Task: estimate the rev-vdW-DF2//r²SCAN+rVV10 result for adsorbed CH2 on a fluorinated α-Al2O3 (0001) surface carrying 15.3 bridging F atoms per nm² (coverage 0.73 per nm², reacted: CH2F (with F from the surface, on Al)) (remark: not checked against measurements; other products may be lower).
Answer: reactive adsorption energy from the gas (negative if exothermic) -0.72 eV

Task: estimate the HSE06-D3//r²SCAN+rVV10 result for SiMe3Cl adsorbed on GaN(0001), with OH on three in four of the top Ga atoms and H2O on the rest (coverage 0.95 per nm², reacted: split into SiC3H10O (with OH from the surface, unbound) and Cl (on Ga), 1 Si-Cl bond opened) (remark: not checked against measurements; the slab has an unscreened polarization field; the surface is metastable, as it has a lower form; other products may be lower).
Answer: reactive adsorption energy from the gas (negative if exothermic) -1.43 eV

Task: estimate the HSE06-D3//r²SCAN+rVV10 result for XeF2 adsorbed on a free-standing hexagonal BN monolayer (coverage 0.74 per nm², reacted: split into Xe (unbound) and 2 × F (on B), 2 Xe-F bonds opened) (remark: not checked against measurements; other products may be lower).
Answer: reactive adsorption energy from the gas (negative if exothermic) 0.07 eV

Task: estimate the r²SCAN+rVV10 result for adsorbed HO2 on bare Cu(111) (coverage 1.14 per nm², reacted: split into OH (on Cu) and O (on Cu), 1 O-O bond opened) (remark: this method missed its lab check; other products may be lower).
Answer: reactive adsorption energy from the gas (negative if exothermic) -4.71 eV

Q: What does rev-vdW-DF2//r²SCAN+rVV10 give for HI on am-HfO2 with a surface OH concentration of 6.7×10¹⁴ cm⁻² (coverage 0.84 per nm², reacted: split into I (on Hf) and H (on O), 1 I-H bond opened) (remark: not checked against measurements; one small patch, and a learned potential made the glass; other products may be lower)?
A: The reactive adsorption energy from the gas (negative if exothermic) is -1.23 eV.

Q: What does RPBE-D3//r²SCAN+rVV10 give for HBr on hydroxylated wurtzite ZnO (10-10) with 3.0 on-top OH, 3.0 bridging OH and 3.0 co-adsorbed H2O molecules per nm² (coverage 0.75 per nm², reacted: split into Br (unbound) and H (on O), 1 Br-H bond opened) (remark: not checked against measurements)?
A: The reactive adsorption energy from the gas (negative if exothermic) is -1.25 eV.

Q: What does RPBE-D3//r²SCAN+rVV10 give for SiH2 on Si0.5Ge0.5(100)-(2×1):H, one H on every dimer atom (coverage 0.82 per nm², reacted: its Si on 1 Ge and 1 Si, inserted into a surface bond, and in the surface 1 Ge-Si bond opened) (remark: not checked against measurements; one random arrangement of the alloy)?
A: The reactive adsorption energy from the gas (negative if exothermic) is -2.97 eV.

Task: estimate the RPBE-D3//r²SCAN+rVV10 result for AlMe2Cl adsorbed on bare α-MoO3(010) (coverage 0.77 per nm², reacted: its Al on 2 O, rearranged, and in the adsorbate 1 Al-C bond opened and 1 C-C bond formed) (remark: not checked against measurements; electrons probably enter the slab's conduction band, so it's sensitive to the cell and method; counts from the monomer, though the vapour can be largely dimers; other products may be lower).
Answer: reactive adsorption energy from the gas (negative if exothermic) -2.31 eV

Q: What does r²SCAN+rVV10 give for HBr on the unhydroxylated, clean rutile SnO2(110) slab (coverage 0.78 per nm², reacted: split into Br (on Sn) and H (on O), 1 Br-H bond opened) (remark: not checked against measurements; depends on the slab's thickness)?
A: The reactive adsorption energy from the gas (negative if exothermic) is -2.61 eV.

Q: What does rev-vdW-DF2 give for Cr(CO)6 adsorbed on Ir(111), with a quarter layer of O in fcc hollows (2×2) (coverage 0.98 per nm², reacted: split into CrC4O4 (on Ir), CO2 (with O from the surface, unbound) and CO (on Ir), 2 Cr-C bonds opened) (remark: not checked against measurements; other products may be lower)?
A: The reactive adsorption energy from the gas (negative if exothermic) is -2.52 eV.

Q: What does RPBE-D3//r²SCAN+rVV10 give for CoCp(CO)2 adsorbed on dried amorphous SiO2, with strained, exposed Si and 1.4 free OH per nm² (coverage 0.69 per nm², reacted: its Co on 1 Si, 1 of its C on 1 O, inserted into a surface bond, and in the surface 1 Si-O bond opened) (remark: the same calculation in r2SCAN+rVV10 missed its lab check; one small patch, and a learned potential made the glass; the surface is metastable, as it has a lower form; other products may be lower)?
A: The reactive adsorption energy from the gas (negative if exothermic) is -1.06 eV.

Q: What does r²SCAN+rVV10 give for TiCl4 adsorbed on bare W(110) (coverage 0.88 per nm², reacted: split into TiCl2 (on W) and 2 × Cl (on W), 2 Ti-Cl bonds opened) (remark: this method missed its lab check; other products may be lower)?
A: The reactive adsorption energy from the gas (negative if exothermic) is -4.01 eV.